Computed values

DFT (r2SCAN) run on Ir4ScTi2V2Y (space group C222) finished: average distance from Sc to its 16 nearest neighbors = 3.272 angstrom